{"compound": "amorphous SiO2 with 4.1 OH per nm²", "system": "Mo(CO)6 adsorbed on a full inhibitor layer of 1,2,4-triazole (bound by triazole + OH* → C2H2N3* + H2O; 3.4 per nm²), 1.45 nm² cell, gas at 10 Pa", "method": "transition-state theory on optB88-vdW//r2SCAN+rVV10", "remark": "not checked against measurements; one patch of a glass that a learned potential made; the slab has a lower form; with estimated vibrations", "log10(equilibrium coverage) of the molecularly adsorbed species at 250 °C, as a fraction of sites and with reactions neglected": -6.2}
{"compound": "pristine TiN(100)", "system": "WF6 adsorbed on a full inhibitor layer of bis(dimethylamino)dimethylsilane (bound by SiMe2(NMe2)2 → SiC4H12N* + C2H6N*; 1.1 per nm²), less one molecule per cell,, 1.78 nm² surface unit cell, gas-phase pressure of 10 Pa", "method": "transition-state theory on rev-vdW-DF2//r2SCAN+rVV10", "remark": "not checked against measurements; its electronic state is in doubt; with estimated vibrations", "log10(equilibrium coverage) of the molecularly adsorbed species at 400 °C, as a fraction of sites and with reactions neglected": 0.0}
{"compound": "clean Ru(0001)", "system": "(cyclopentadienyl)tris(dimethylamido)hafnium adsorbed on a full inhibitor layer of hexafluoroacetylacetone (enol) (bound by Hhfac → C5HO2F6* + ½ H2; 2.5 per nm²), 1.57 nm² surface unit cell, gas-phase pressure of 10 Pa", "method": "transition-state theory on rev-vdW-DF2//r2SCAN+rVV10", "remark": "not checked against measurements; with estimated vibrations", "log10(equilibrium coverage) of the molecularly adsorbed species at 250 °C, as a fraction of sites and with reactions neglected": -9.4}
{"compound": "bare W(110)", "system": "tetrakis(dimethylamido)molybdenum adsorbed on a full inhibitor layer of acetylacetone (enol) (bound by Hacac → C5H7O2* + ½ H2; 2.7 per nm²), less one molecule per cell,, 1.48 nm² cell, gas at 10 Pa", "method": "transition-state theory on optB88-vdW//r2SCAN+rVV10", "remark": "not checked against measurements; it binds more strongly between the inhibitors; its electronic state is in doubt; rates may be too high at low temperature; with estimated vibrations", "log10(equilibrium coverage) of the molecularly adsorbed species at 250 °C, as a fraction of sites and with reactions neglected": -3.4}
{"compound": "amorphous TiO2 with 4.1 OH per 100 Å² of surface", "system": "MoO2Cl2 adsorbed, 1.46 nm² surface unit cell, gas-phase pressure of 10 Pa", "method": "transition-state theory on HSE06-D3(BJ)//r2SCAN+rVV10", "remark": "not checked against measurements; one patch of a glass that a learned potential made", "log10(equilibrium coverage) of the molecularly adsorbed species at 250 °C, as a fraction of sites and with reactions neglected": -1.7}
{"compound": "amorphous Si3N4 film surface with NH2 and NH site densities of 4.3 and 4.3 nm⁻², respectively", "system": "(cyclopentadienyl)trimethoxohafnium adsorbed, 1.16 nm² surface unit cell, gas-phase pressure of 10 Pa", "method": "transition-state theory on rev-vdW-DF2//r2SCAN+rVV10", "remark": "not checked against measurements; one patch of a glass that a learned potential made; the slab has a lower form", "log10(equilibrium coverage) of the molecularly adsorbed species at 250 °C, as a fraction of sites and with reactions neglected": -9.9}
{"compound": "clean Mo(110)", "system": "bis(tert-butylimido)bis(dimethylamido)molybdenum adsorbed on a full inhibitor layer of butanethiol (bound by BuSH → C4H9S* + ½ H2; 5.9 per nm²), less one molecule per cell,, 1.54 nm² surface unit cell, gas-phase pressure of 10 Pa", "method": "transition-state theory on rev-vdW-DF2//r2SCAN+rVV10", "remark": "not checked against measurements; its electronic state is in doubt; with estimated vibrations", "log10(equilibrium coverage) of the molecularly adsorbed species at 250 °C, as a fraction of sites and with reactions neglected": -10.2}
{"compound": "amorphous Ta2O5 with 4.7 OH per nm²", "system": "tricarbonyl(2,3-dimethylbutadiene)ruthenium adsorbed, 1.27 nm² cell, gas at 10 Pa", "method": "transition-state theory on r2SCAN+rVV10", "remark": "not checked against measurements; one patch of a glass that a learned potential made; the slab has a lower form", "log10(equilibrium coverage) of the molecularly adsorbed species at 250 °C, as a fraction of sites and with reactions neglected": -3.9}
{"compound": "amorphous HfO2 with 6.7 OH per 100 Å² of surface", "system": "bis(ethylcyclopentadienyl)ruthenium adsorbed on a full inhibitor layer of 3-hexyne (bound by hexyne + H* → C6H11*; 2.5 per nm²), less one molecule per cell,, 1.19 nm² surface unit cell, gas-phase pressure of 10 Pa", "method": "transition-state theory on rev-vdW-DF2//r2SCAN+rVV10", "remark": "not checked against measurements; crowded by its periodic images; one patch of a glass that a learned potential made; with estimated vibrations", "log10(equilibrium coverage) of the molecularly adsorbed species at 250 °C, as a fraction of sites and with reactions neglected": -6.9}
{"compound": "clean Cu(111)", "system": "H2O adsorbed on a full inhibitor layer of 2,2,6,6-tetramethyl-3,5-heptanedione (enol) (bound by Hthd → C11H19O2* + ½ H2; 1.3 per nm²), 1.48 nm² surface unit cell, gas-phase pressure of 10 Pa", "method": "transition-state theory on optB88-vdW//r2SCAN+rVV10", "remark": "r2SCAN+rVV10 missed its lab check on layers' densities and losses; includes a rearrangement of the surface", "log10(equilibrium coverage) of the molecularly adsorbed species at 250 °C, as a fraction of sites and with reactions neglected": -5.0}
{"compound": "amorphous WO3 with 4.1 OH per nm² (a model of tungsten's native oxide)", "system": "bis(ethylcyclopentadienyl)ruthenium adsorbed on a full inhibitor layer of butylphosphonic acid (bound by BuPO3H2 + OH* → PC4H10O3* + H2O; 1.4 per nm²), 1.46 nm² cell, gas at 10 Pa", "method": "transition-state theory on optB88-vdW//r2SCAN+rVV10", "remark": "not checked against measurements; its electronic state is in doubt; one patch of a glass that a learned potential made; with estimated vibrations", "log10(equilibrium coverage) of the molecularly adsorbed species at 250 °C, as a fraction of sites and with reactions neglected": -2.3}
{"compound": "amorphous Al2O3 with 7.2 OH per 100 Å² of surface", "system": "PCl3 adsorbed, 1.11 nm² surface unit cell, gas-phase pressure of 10 Pa", "method": "transition-state theory on rev-vdW-DF2//r2SCAN+rVV10", "remark": "not checked against measurements; includes a surface proton's move; one patch of a glass that a learned potential made; the slab has a lower form", "log10(equilibrium coverage) of the molecularly adsorbed species at 250 °C, as a fraction of sites and with reactions neglected": -7.3}
{"compound": "clean Pt(111)", "system": "HfCl4 adsorbed on a full inhibitor layer of (dimethylamino)trimethylsilane (bound by SiMe3(NMe2) → SiC5H14N* + ½ H2; 1.8 per nm²), 1.67 nm² surface unit cell, gas-phase pressure of 10 Pa", "method": "transition-state theory on r2SCAN+rVV10", "remark": "not checked against measurements; it binds more strongly between the inhibitors; rates may be too high at low temperature; with estimated vibrations", "log10(equilibrium coverage) of the molecularly adsorbed species at 250 °C, as a fraction of sites and with reactions neglected": -8.5}